Compound  Space group  Theory  Result  experiment
BeMg2ZnSeTe3  Amm2  DFT (r2SCAN)  density 4.364 g/cm³; mean distance to the nearest neighbour 2.509 Å; lattice constant a 4.233 Å; lattice constant b 8.524 Å; lattice constant c 12.33 Å; mean distance from the Be site to its 4 nearest neighbours 2.489 Å  -
trigonal MgZn<sub>2</sub>SSe<sub>2</sub>  P3m1  DFT (r2SCAN)  density 5.173 g/cm³; mean distance to the nearest neighbour 2.611 Å; lattice constant a 3.739 Å; lattice constant c 9.147 Å; mean distance from the Zn site to its 6 nearest neighbours 2.632 Å  -
monoclinic Ga<sub>3</sub>GeCN<sub>3</sub>  Pm  DFT (r2SCAN)  density 6.051 g/cm³; mean distance to the nearest neighbour 1.932 Å; lattice constant a 5.216 Å; lattice constant b 3.195 Å; lattice constant c 5.531 Å; β of the conventional cell 90.13 °  -
monoclinic SrSnHgO<sub>2</sub>Br<sub>2</sub>  Cm  DFT (r2SCAN)  density 6.140 g/cm³; mean distance to the nearest neighbour 2.445 Å; lattice constant a 11.91 Å; lattice constant b 3.966 Å; lattice constant c 8.198 Å; β of the conventional cell 123.2 °  -
orthorhombic ordered Mg<sub>0.5</sub>Cd<sub>0.5</sub>HfO<sub>3</sub>  Amm2  DFT (r2SCAN)  density 8.382 g/cm³; mean distance to the nearest neighbour 2.097 Å; lattice constant a 7.620 Å; lattice constant b 3.089 Å; lattice constant c 9.927 Å; mean distance from Cd to its 8 nearest neighbours 2.476 Å  -
trigonal WVSe<sub>2</sub>Te<sub>2</sub>  P3m1  r²SCAN+rVV10  density 7.749 g/cm³; mean distance to the nearest neighbour 2.581 Å; lattice constant a 3.443 Å; lattice constant c 13.52 Å; mean distance from the W site to its 6 nearest neighbours 2.633 Å  -
cubic trigermanium tetranitride  I-43d  DFT (r2SCAN)  density 5.771 g/cm³; mean distance to the nearest neighbour 1.846 Å; lattice constant a 6.806 Å; mean distance from the Ge site to its 8 nearest neighbours 2.514 Å  Ge3N4 (hexagonal): density = 5.25 g/cm³ (powder, 298 K)
monoclinic ordered Ba<sub>0.25</sub>Sr<sub>0.75</sub>AgSb  C2/m  DFT (r2SCAN)  density 6.201 g/cm³; mean distance to the nearest neighbour 3.016 Å; lattice constant a 19.54 Å; lattice constant b 4.803 Å; lattice constant c 8.318 Å; β of the conventional cell 115.2 °  -
trigonal CaSiTeO<sub>6</sub>  P312  DFT (r2SCAN)  density 4.552 g/cm³; mean distance to the nearest neighbour 1.878 Å; lattice constant a 4.921 Å; lattice constant c 5.075 Å; mean distance from the Si site to its 6 nearest neighbours 1.799 Å  -
trigonal ZrTi<sub>2</sub>Se<sub>6</sub>  P-3m1  r²SCAN+D3(BJ)  density 5.294 g/cm³; mean distance to the nearest neighbour 2.597 Å; lattice constant a 3.629 Å; lattice constant c 18.17 Å; mean distance from the Ti site to its 6 nearest neighbours 2.567 Å  -
orthorhombic LuHfZr<sub>2</sub>  Cmmm  DFT (PBEsol)  density 9.698 g/cm³; mean distance to the nearest neighbour 3.177 Å; lattice constant a 6.393 Å; lattice constant b 9.035 Å; lattice constant c 3.177 Å; mean distance from the Lu site to its 12 nearest neighbours 3.189 Å  -
tetragonal CrNi<sub>2</sub>Ag  P4/mmm  DFT (r2SCAN)  density 9.373 g/cm³; mean distance to the nearest neighbour 2.483 Å; lattice constant a 2.589 Å; lattice constant c 7.326 Å; mean distance from the Cr site to its 12 nearest neighbours 2.495 Å  -
trigonal Al<sub>3</sub>BN<sub>3</sub>P  P3m1  DFT (r2SCAN)  density 3.130 g/cm³; mean distance to the nearest neighbour 1.832 Å; lattice constant a 3.133 Å; lattice constant c 10.28 Å; mean distance from the Al site to its first shell of neighbours 1.898 Å  -
WMoSi2  P21/m  DFT (r2SCAN)  density 9.942 g/cm³; mean distance to the nearest neighbour 2.433 Å; lattice constant a 4.708 Å; lattice constant b 4.165 Å; lattice constant c 5.724 Å; β of the conventional cell 90.10 °  -
Ti2SnAsTe2  P-4m2  r²SCAN+D3(BJ)  density 7.240 g/cm³; mean distance to the nearest neighbour 2.855 Å; lattice constant a 3.920 Å; lattice constant c 8.128 Å; mean distance from the Sn site to its 8 nearest neighbours 2.812 Å  -
Ba2Ir2AgRhB4  C222  DFT (r2SCAN)  density 8.492 g/cm³; mean distance to the nearest neighbour 2.346 Å; lattice constant a 5.502 Å; lattice constant b 11.80 Å; lattice constant c 5.500 Å; mean distance from the Ag site to its 4 nearest neighbours 2.262 Å  -